Simulation summary

## ordered Ga0.5Al0.5N [P3m1], neutral nitrogen vacancy (next to 4 Al), 32-atom supercell at +1.6% equibiaxial strain parallel to (0001), pure elements as reservoirs
PET-OMat-S (machine-learned potential) results
formation enthalpy: 4.61 eV

## MgScB4 [Pmmm], neutral Mg vacancy, 24-atom cell, from the pure elements
PBEsol results
formation enthalpy: 2.95 eV

## W3MoS8 [P-6m2], neutral S vacancy (site 2 of 4), 48-atom cell, from the pure elements
optB88-vdW results
remark: doubtful: it includes the strain energy of another functional's geometry
formation enthalpy: 3.32 eV

## KO3Br [R3m], neutral native bromine interstitial, 45-atom cell, μ_i = μ_i(pure element)
LDA results
remark: doubtful: it includes the strain energy of another functional's geometry
formation enthalpy: 0.61 eV

## CoAl [P2_13], neutral aluminum on the cobalt site, 32-atom simulation cell, Co-rich chemical potentials
PBE results
formation enthalpy: 1.20 eV

## β-Si3N4 [P6_3/m], neutral lithium interstitial defect, 28-atom simulation cell, Si-rich chemical potentials
r2SCAN+rVV10 results
remark: doubtful: it includes the strain energy of another functional's geometry
formation enthalpy: 2.44 eV

## CuPt-ordered InGaAs2 [R3m], neutral In vacancy, 28-atom cell, from the pure elements
PET-OMat-S (machine-learned potential) results
formation enthalpy: 2.72 eV

## Na2CO3 [P-1], neutral carbon vacancy, 36-atom cell, μ_i = μ_i(pure element)
PBE results
remark: doubtful
formation enthalpy: 6.34 eV

## W2SSeTe2 [P3m1], neutral W vacancy (next to 3 S and 3 Te), 24-atom cell, from the pure elements
rev-vdW-DF2 results
formation enthalpy: 3.04 eV

## InGa2AlO6 [R3], neutral oxygen vacancy (site 2 of 2), 40-atom cell, μ_i = μ_i(pure element)
MACE-MPA-0 (machine-learned potential) results
formation enthalpy: 5.22 eV

## ordered In0.25Al0.75P [I-42m], neutral indium on the aluminum site (site 1 of 2), 32-atom cell, μ_i = μ_i(pure element)
r2SCAN+rVV10 results
formation enthalpy: 0.83 eV

## SnGe4Si [P3m1], neutral Sn-on-Ge antisite (next to 3 Ge and 1 Sn), 24-atom cell, from the pure elements
PBEsol results
formation enthalpy: 0.11 eV